tetragonal Au₄Cu (#139) by SOGGA → density of states within about 0.2 eV of the Fermi level 0.279 states/eV per atom
cubic Mg₂AuAg (#225), (110) surface, 11.5 Å film by TM → density of states within about 0.2 eV of the Fermi level 0.372 states/eV per atom
tetragonal Ti₄NbGa₃ (#140) by GGA-PBEsol → lowest optical phonon at the zone centre (negative if imaginary) 93.87 cm⁻¹
orthorhombic Ba₅RhAu₂ (#55), neutral Rh vacancy, 32-atom cell, from the pure elements by GGA-PBEsol → defect formation energy 0.74 eV
Bi3Te2S (P-3m1), Se substituting for Te (6-fold site), 25% Se by rVV10 → theoretical gap between filled and empty levels 0.000 eV
triclinic In₆P₃As₂Sb (#1), Te incorporated on the As sublattice, 1 in 6 by r²SCAN → lattice constant a 6.119 Å, lattice constant b 7.469 Å, lattice constant c 8.689 Å, mean distance from the doped site to its 4 nearest neighbours 2.890 Å, change in volume per atom 2.284 %
orthorhombic ordered Ti₅Ge₁.₅Si₁.₅ (#38), neutral Ti vacancy (next to 2 Ge, 3 Si and 10 Ti), 32-atom cell, from the pure elements by vdW-DF-cx (remark: doubtful: it includes the strain energy of another functional's geometry) → defect formation energy 3.55 eV
orthorhombic Sr₂CaPd₄Sb₃ (#21), Au incorporated on the Pd sublattice (site 2 of 3), 1 in 12 by r2SCAN+D3(BJ) → density of states within about 0.4 eV of the Fermi level 0.406 states/eV per atom
rhombohedral La₂MnIr₃ (#166), neutral Ir vacancy, 24-atom cell, from the pure elements by r²SCAN → defect formation energy 2.31 eV
tetragonal Au₄Si (#121), (110) surface, 8.0 Å film by r²SCAN → mean distance to the nearest neighbour 2.429 Å, distance between the film's outermost nuclei 6.867 Å, shortest distance between two atoms 2.406 Å
triclinic La₂YIn₃Se₅S (#1) by GGA-PBEsol (remark: doubtful) → mean electron mass 0.82 electron masses
monoclinic Sn₃AsTe₂ (#12) by r²SCAN → lattice constant a 13.94 Å, lattice constant b 6.102 Å, lattice constant c 4.319 Å, density 6.524 g/cm³, mean distance to the nearest neighbour 2.979 Å, β of the conventional cell 108.0 °
tetragonal TiCo₈ (#139), (101) surface, 9.5 Å film by GGA-PBEsol (remark: doubtful) → theoretical band gap 0.00 eV
tetragonal Ti₈AlC₄ (#87), neutral C vacancy, 26-atom cell, from the pure elements by HSE06 (remark: doubtful: it includes the strain energy of another functional's geometry) → defect formation energy 3.00 eV
tetragonal SrAg₂Al₂ (#129) by r²SCAN → density 5.394 g/cm³, mean distance to the nearest neighbour 2.799 Å, mean distance from Sr to its 16 nearest neighbours 3.488 Å
HfPdCu, (110) film, about 7 Å thick, with Co for the outermost Cu by r²SCAN → work function 4.40 eV